Q: What does PBE0-D3(BJ) on r2SCAN+rVV10 geometries give for the reaction Si-O + H2 → Si-H + H-O of one molecule with one Si-O bond in amorphous Zn2SiO4 (at one 1.68 Å bond picked as typical, with the attacked Si bonded to 4 O, and the leaving O to 1 Si and 3 Zn at angles of 87°, 108° and 108° to the bond) (remark: a learned potential made the glass)?
A: The calculated Eg(Γ) before the molecule arrives is 4.85 eV and the calculated band gap Eg of the simulation cell (Γ point, pre-reactive complex) is 4.92 eV.

Q: What does r2SCAN+rVV10//rev-vdW-DF2 give for the reaction Hf(CH3O)(MeCp)2(CH3)* → Hf(CH3O)(MeCp)2(CH2)* + H* on Si-terminated HfSi(210) (axes b < c < a) (remark: the same calculation in rev-vdW-DF2 missed its lab check)?
A: The Ea from the adsorbed reactant is 1.42 eV and the ETS relative to the gas-phase reactant is -0.66 eV.

Task: estimate the r2SCAN+rVV10 result for the band of the umbrella of CH3 bonded to Al (2 modes per cell) at the reacting site before the step O-H* + O-AlMe2* → (O)2AlMe* + CH4 (earlier: AlMe3 monomer binds at O-H and loses Me as CH4) on amorphous InGaZnO4 with a surface OH density of 6.9 nm⁻² (1.2 nm² surface cell) (remark: such values missed their lab check in r2SCAN+rVV10; one small patch, and a learned potential made the glass; noisy force constants).
Answer: harmonic wave number of the lowest-energy mode in the band 1183 1/cm, maximum harmonic wavenumber among the band's modes 1202 1/cm, harmonic frequency ω seen with the IR field perpendicular to the surface plane 1202 1/cm and ω_harm (E ∥ surface) 1186 1/cm

Q: What does r2SCAN meta-GGA give for Mo solute at the Σ3 (112)[1-10] STGB in fcc Cu (segregation site: most open Cu, boundary area per solute atom = 0.63 nm²) (remark: this method missed its lab check)?
A: The segregation energy ΔE_seg from a bulk Cu substitutional site (negative if bound) is -0.22 eV.

Q: What does r2SCAN + one-dimensional multiphonon theory with HSE06 coupling give for the Ge_{Si}–Hf_{Si} center in beta-silicon nitride (net spin moment: 1 μB for charge -1, 0 μB for charge -2, metastable defect configuration for charge -1) (remark: it has rearranged away from the named sites; one charge is never the lowest (negative U); one vibration describes it poorly; such values missed their lab check badly, and real capture can be far faster)?
A: The electron capture cross section by direct multiphonon emission at 300 K for the defect in charge state -1 is 2.2e-24 cm².

Q: What does HSE06 hybrid DFT give for the Mg_{Al}–Y_{Al} center in corundum (alumina) (charge +1, spin 1, about C1 symmetry, nucleus: Mg with 5 O at 1.88 to 2.41 Å, part of the defect, 2.51 Å from the atom with the most spin) (remark: the isotropic part lacks core polarization)?
A: The ²⁵Mg Fermi contact term a_iso is 2.25 MHz and the anisotropic ²⁵Mg hyperfine coupling constant b (A∥ = a + 2b) is -0.10 MHz.

Task: estimate the r2SCAN-D4/SMD//B3LYP-D4 result for Si-Si scission by HF2⁻(aq) (Si model cluster: SiH2(SiH3)-SiH3) (no additional explicit waters, 1 M etchant, associative pathway) (remark: this method missed its lab check; with so few waters the barrier may be far off).
Answer: Δ‡G at 25 °C (greatest increase from the reactants or any preceding local minimum) 76.0 kJ/mol and log10 of the Eyring rate constant per bond (s⁻¹) at 25 °C and 1 M etchant -0.5

Q: What does r2SCAN+rVV10 give for an isolated Al adatom on monolayer WS2 under 1.5% biaxial tensile strain (remark: this method missed its lab check on barriers; may depend on the cell and k-mesh)?
A: The lowest hopping diffusion barrier is 0.255 eV.

Q: What does rev-vdW-DF2 with HSE06 band edges give for W_{i} in ordered Mg0.25Zn0.75Se (P-43m, cubic) (chemically ordered alloy, elemental reservoirs (Δμi = 0 for all species)) (remark: a lower state may be missing; not checked against measurements)?
A: The formation energy for EF in the middle of the band gap is 5.12 eV and the equilibrium charge state for a mid-gap Fermi level is 2 e.

Task: estimate the dielectric-dependent r2SCAN hybrid on r2SCAN geometries result for As on Al's site at the As core of the 90° Shockley partial in AlAs (F-43m) (Burgers vector 1/6⟨112⟩, line along ⟨110⟩, glide plane (111), core structure: glide set, with the double-period reconstruction, one defect per 16.1 Å of line) (remark: the same calculation in r2SCAN missed its lab check in Si).
Answer: defect–dislocation interaction energy at EF = Eg/2 above the VBM, attraction counted as positive, charge 0 at the core and +1 in bulk 1.00 eV

Task: estimate the RPBE on r2SCAN geometries result for Na_{Ru} in ruthenium monosilicide (Pm-3m, cubic) (rich limits from the elemental reference phases or the onset of spontaneous vacancy formation, neglecting secondary compound phases) (remark: not checked against measurements).
Answer: heat of solution of bulk sodium at the Ru-rich limit 3.34 eV and heat of solution of bulk sodium at the Si-rich limit 2.87 eV

Task: estimate the HSE06 on r2SCAN geometries result for a Zn atom (bonded to 4 O; 2.93 Å from the defect) at an O vacancy holding one H (charge +1; as H on metal; the missing O was bonded to 1 Ga and 2 Zn; nearest metals Ga at 1.8 Å, Zn at 1.9 Å, Zn at 2.1 Å, Zn at 2.9 Å and Ga at 3.3 Å) in a-In–Ga–Zn–O with cation ratio In:Ga:Zn = 2:1:3 (remark: such values missed their lab check; a learned potential made the glass).
Answer: ⁶⁷Zn NQCC (C_Q) 33.4 MHz

Q: What does r2SCAN+rVV10 give for tetragonal (P42/nmc) ZrO2 with Al on 12.5% of the cation sites and compensating vacancies on 3.12% of the O sites, with the dopants filling adjacent cation planes in turn, normal to the polar phase's c axis (stress-free, Zr28Al4O62 cell) (remark: not checked against measurements; the cell is held, and may deform if free)?
A: The mean optical dielectric constant is 4.82.

Task: estimate the HSE06-D3(BJ)//r2SCAN+rVV10 result for the reaction Zr(CH3CN)* + 4 F* → ZrF4(CH3CN)(g) at the added Zr atom (originally bonded to 6 F) on β-ZrF4(100) with one extra ZrF4 unit (1.54 nm² supercell) (remark: not checked against measurements).
Answer: energy cost of releasing the etch product from the surface into the gas phase 2.37 eV

Q: What does r2SCAN-D4/SMD//B3LYP-D4 with 12 explicit outer waters give for the aqueous-phase conversion of [Ta(C6H5O7)(OH)3]⁻ to [TaO(C6H5O7)(OH)2]²⁻ with release of H⁺ (ligand, in any protonation state: citrate) (remark: the same calculation in ωB97M-V/SMD missed its lab check; the method's mean absolute error on like measurements is 2.6 log units)?
A: The negative base-10 logarithm of the acid dissociation constant at 25 °C is 5.8.

Task: estimate the RPBE on r2SCAN+rVV10 geometries result for a zero-bias junction of w-Zn0.67Mg0.33O(0001) with V-terminated VN(111) on both sides (monodomain ordered-alloy slab of 8 cation planes, minority cations forming zigzag chains, NaCl-structure VN strained to be commensurate with the slab) (remark: not checked against measurements; an electrode reconstructed; an interface reacted; carriers spilled into the film in r2SCAN+rVV10, so barriers and fields reflect a pinned band edge, not the interface).
Answer: out-of-plane electric field Ez inside the film (negative if antiparallel to P) 8.4 MV/cm

Q: What does TASK give for N_O with added H near the a-SiO2/a-InGaZnO4 interface (a-InGaZnO4 side of interface 2, d = 6.3 Å) (remark: one site in one model; a metastable level in HSE06; the passivant doesn't stay bonded at the defect; includes a wider rearrangement of the stack; an unsure charge correction; the same calculation in HSE06 missed its lab check)?
A: The trap energy ET − EV for the +6/+5 transition, with respect to the a-InGaZnO4 valence band is 1.26 eV and the trap energy ET − EV for the +3/+2 transition, with respect to the a-InGaZnO4 valence band is 1.05 eV.

Q: What does r2SCAN meta-GGA give for an O atom (bonded to 2 Ga and 2 Zn; 3.87 Å from the defect) at an O vacancy holding two H (charge 0; as two H on metals; the missing O was bonded to 4 Zn; nearest metals Zn at 1.6 Å, Zn at 1.8 Å, Zn at 2.3 Å, Zn at 2.6 Å and Zn at 3.4 Å) in amorphous Ga-Zn mixed oxide with a molar Ga-to-Zn ratio of 1:2 (remark: such values missed their lab check; a learned potential made the glass)?
A: The ¹⁷O quadrupole coupling C_Q (eQV_zz/h) is -3.49 MHz and the η (EFG) is 0.61.

Q: What does r2SCAN meta-GGA give for an In atom (bonded to 5 O; 2.51 Å from the defect) at interstitial H (charge +1; as a hydroxyl; nearest metals Zn at 2.3 Å, Zn at 2.4 Å, In at 2.5 Å, In at 2.7 Å and Zn at 2.9 Å) in amorphous In-Zn oxide (In:Zn = 1:5) (remark: such values missed their lab check, which had only other elements; a learned potential made the glass)?
A: The quadrupole coupling constant C_Q of ¹¹⁵In is -177 MHz and the η (EFG) is 0.42.

Q: What does HSE06 (partly with r2SCAN force constants) + T-matrix and Boltzmann transport give for La_{C} in 4H-silicon carbide (P63mc, hexagonal) (4H stacking, hexagonal C position, Q = +3, La relaxed off-centre, free-carrier scattering not included, N_def = 1·10²⁰ cm⁻³, orientation-averaged) (remark: the same calculation in r2SCAN missed its lab check on dopants that give free carriers; the defect's scattering is probably a little low; from a small supercell, whose images affect the defect strongly)?
A: The lattice thermal conductivity κL at 200 K is 146 W/m-K, the lattice thermal conductivity κL at 400 K is 85.3 W/m-K and the lattice thermal conductivity κL at 600 K is 65.7 W/m-K.

Q: What does HSE06 on r2SCAN geometries give for an O atom (bonded to 3 In and 1 Ga; to 2 In and 1 Ga without the defect; 3.33 Å from the defect) at an O vacancy holding one H (charge -1; as H on metal; the missing O was bonded to 3 In and 1 Ga; nearest metals In at 1.9 Å, Ga at 2.1 Å, In at 2.1 Å, In at 2.6 Å and In at 3.3 Å) in amorphous In-Ga mixed oxide with a molar In-to-Ga ratio of 2:1 (remark: such values missed their lab check; a learned potential made the glass; the structure isn't a minimum in HSE06; it may ionize in a larger cell; metals trap two of the electrons, and in HSE06 such forms are almost never as stable as charge +1)?
A: The ¹⁷O quadrupole coupling C_Q (eQV_zz/h) is 3.84 MHz.

Q: What does r2SCAN meta-GGA give for the Bi_{Ge}–N_{Ge} center in diamond-cubic germanium (at the measured lattice, charge 0, C3v symmetry, atom: the defect's N, with 3 Ge as neighbours)?
A: The highest local vibrational mode (LVM) frequency with only this atom allowed to move is 529 1/cm, the Einstein wavenumber along the intermediate principal axis (all other atoms fixed) is 528 1/cm and the ν̃_E (softest axis, all other atoms fixed) is 217 1/cm.

Q: What does DFT (PBEsol) give for the C_N substitutional defect in the TiN(001)/m-HfO2(010)/TiN(001) heterostructure with 7.5 O/nm² in excess (site in the electrode's interface layer (interface 1), CN(Ti) = 5, 9.4×10¹³ cm⁻²) (remark: one site in one model; not checked against measurements)?
A: The ΔEf at the electrode Fermi energy (reference states: graphite, N2 molecule) is 2.60 eV.

Q: What does DD-r2SCAN give for the Si_{Hf}–Sn_{Hf} center in monoclinic hafnium oxide (P21/c, monoclinic) (lowest-energy configuration for each charge state) (remark: not checked against measurements)?
A: The minimum principal component of the elastic dipole tensor for q = 0 (positive = expansive) is -9.6 eV, the P2 (q = 0), elastic dipole tensor eigenvalue with P1 ≤ P2 ≤ P3 (positive for expansion) is -0.7 eV and the highest principal component of the elastic dipole tensor, P_max (charge state 0, positive for expansion of the host) is 13.1 eV.

Task: estimate the DD-r2SCAN result for the Mg_{Al}–Zr_{Al} center in wurtzite aluminum nitride (lowest-energy configuration for each charge state) (remark: not checked against measurements).
Answer: minimum principal component of the elastic dipole tensor for q = 0 (positive = expansive) 10.7 eV, P2 (q = 0), elastic dipole tensor eigenvalue with P1 ≤ P2 ≤ P3 (positive for expansion) 20.7 eV and highest principal component of the elastic dipole tensor, P_max (charge state 0, positive for expansion of the host) 22.0 eV

Q: What does r2SCAN meta-GGA give for vacancy-assisted magnesium migration in molybdenum disilicide (I4/mmm, tetragonal) (Si sublattice, paired with V_Si, rich limits at the elemental references or the onset of spontaneous vacancy formation, other compounds not considered) (remark: this method missed its lab check; may not be converged with the cell's size; diffusion in real samples may be far faster)?
A: The activation energy for diffusion including vacancy formation in the molybdenum-rich limit is 2.71 eV and the activation energy for diffusion including vacancy formation in the silicon-rich limit is 3.42 eV.

Q: What does r2SCAN meta-GGA give for Mg_{Ti} in Ti2AlN (P63/mmc, hexagonal) (remark: not checked against measurements)?
A: The dissolution energy of Mg with elemental bulk Mg and Ti as reference states is 1.96 eV.

Task: estimate the PW6B95-D3(BJ)//ωB97X-D3(BJ) result for an intermediate in the gas-phase formation of IrH(CO)3 and SiCl(CH3)3 from IrCl(CO)3 and SiH(CH3)3 via ligand exchange (S = 0, its only reacting bonds being the original Ir–Cl and the newly formed Ir–H) (remark: not checked against measurements).
Answer: enthalpy relative to the separated reactants at 298 K -47.7 kJ/mol

Task: estimate the BEEF-vdW on rescaled rev-vdW-DF2 geometries result for outdiffusion of oxygen at the NbSi2(10-12) surface with Si termination (least strongly bound atom of the O adlayer (9.8 nm⁻², 10 per cell), from its lowest-energy site within 2.15 Å below the surface to its lowest-energy adsorption site, other adatoms remaining on the surface) (remark: not checked against measurements; the layer reconstructs the surface, and other reconstructions may be lower; metastable, as a structure with another adatom moved lies lower; the saddle leads to a state with another adatom moved; not the effective barrier, as the route passes a lower minimum that would trap the atom).
Answer: transition-state energy relative to the initial state, excluding zero-point energy 1.89 eV

Task: estimate the rev-vdW-DF2 result for an ordered monolayer of the amine C8H19N (R-NH2 → RNH2*, R = octyl) on bare Re(0001) (5.08 molecules per nm², 1 per cell) (remark: this kind of calculation missed its lab check; such changes were mostly too negative).
Answer: overlayer-induced change in work function ΔW -3.07 eV

Q: What does RPBE give for diffusion of the pair of substitutional Ru and a vacancy on Al sites along the Σ5 (310)[001] symmetric tilt grain boundary in CsCl-type IrAl (remark: not checked against measurements; a path might leave an antisite behind; not relaxed in its magnetic state)?
A: The barrier height for diffusive migration along [1-30] is 4.29 eV, the minimum migration barrier over directions, relative to the bulk value is -2.49 eV and the migration barrier in the easiest direction minus the bulk's, plus the segregation energy is -3.25 eV.

Task: estimate the PBEsol on r2SCAN geometries result for Fe dissolved in vanadium nitride (P-6m2, hexagonal) (rich limits from the elemental reference phases or the onset of spontaneous vacancy formation, neglecting secondary compound phases) (remark: the same calculation in r2SCAN missed its lab check).
Answer: equilibrium activation energy Q for diffusion via V vacancies in the V-rich limit, measured from its lowest-energy site 7.19 eV and equilibrium activation energy for diffusion by the V vacancy mechanism, relative to its most stable site (N-rich limit) 4.44 eV